Simulation summary

Within r2SCAN+rVV10, the reaction O-H* + HfI4 → O-HfI3* + HI at a full inhibitor layer of ethanol (bound by EtOH + OH* → C2H5O* + H2O; 5.9 per nm²) on amorphous HfO2 with 6.7 OH per 100 Å² of surface (surface cell area 1.19 nm²) (remark: an unconfirmed saddle; one patch of a glass that a learned potential made) is found to have a TS bond length of the reacting H–I pair of 1.71 Å, a TS bond length of the reacting Hf–O pair of 2.09 Å, a TS bond length of the reacting O–H pair of 1.69 Å and a TS bond length of the reacting Hf–I pair of 4.05 Å.